When the neutral oxygen self-interstitial in monoclinic ordered Mg0.125Zn0.875O (space group C2/m) (relative to the pure elements, supercell of 48 atoms) is calculated with HSE06, the defect formation energy is 2.05 eV.
When a neutral copper-on-cerium antisite defect in cubic CeCu2In (space group Fm-3m) (relative to the pure elements, supercell of 32 atoms) is calculated with BEEF-vdW (remark: doubtful: it includes the strain energy of another functional's geometry), the defect formation energy is 1.45 eV.
When a neutral nitrogen-site vacancy (next to 3 Al and 1 In) in orthorhombic ordered In0.25Al0.75N (space group Amm2) (relative to the pure elements, supercell of 32 atoms) is calculated with r2SCAN+D3(BJ)-ATM, the defect formation energy is 4.40 eV.
When a neutral Au vacancy (11-fold site) in MgAu5Al (space group P4/mmm) (28-atom cell, from the pure elements) is calculated with PBEsol (remark: doubtful), the defect formation energy is 1.00 eV.
When a neutral indium-site vacancy (next to 4 As) in trigonal In2Al4As3Sb3 (space group P3m1) (relative to the pure elements, supercell of 48 atoms) is calculated with LDA (remark: doubtful: it includes the strain energy of another functional's geometry), the defect formation energy is 3.28 eV.
We ran LAK on a neutral He interstitial in CaBi2O6 (space group P-31m) (27-atom cell, from the pure elements) (remark: doubtful: it includes the strain energy of another functional's geometry) and found that its defect formation energy is 0.71 eV.
When a neutral Se-on-S antisite (site 4 of 6) in TaMoS3Se (space group P3m1) (36-atom cell, from the pure elements) is calculated with rVV10, the defect formation energy is 0.49 eV.
When a neutral tin-site vacancy (4-fold site) in rhombohedral Pd2Sn4Sb (space group R-3m) (relative to the pure elements, supercell of 28 atoms) is calculated with PET-OMat-S (machine-learned potential), the defect formation energy is 0.53 eV.
We ran LDA on the neutral carbon self-interstitial in monoclinic TiSi2C3 (space group Cm) (relative to the pure elements, supercell of 48 atoms) (remark: doubtful: it includes the strain energy of another functional's geometry) and found that its defect formation energy is 1.39 eV.
When a neutral phosphorus-site vacancy in trigonal BaAlP2O8 (space group P-3m1) (relative to the pure elements, supercell of 36 atoms) is calculated with mBEEF (remark: doubtful: it includes the strain energy of another functional's geometry), the defect formation energy is 14.76 eV.
We ran rMS-RPBEl on a neutral platinum-on-sulfur antisite defect (site 6 of 6) in trigonal HfNbPtS6 (space group P3m1) (relative to the pure elements, supercell of 36 atoms) (remark: doubtful: it includes the strain energy of another functional's geometry) and found that its defect formation energy is 2.10 eV.
We ran PBEsol on a neutral iron-on-silicon antisite defect in trigonal Zr3FeAl3Si2 (space group P31m) (relative to the pure elements, supercell of 27 atoms) and found that its defect formation energy is 0.76 eV.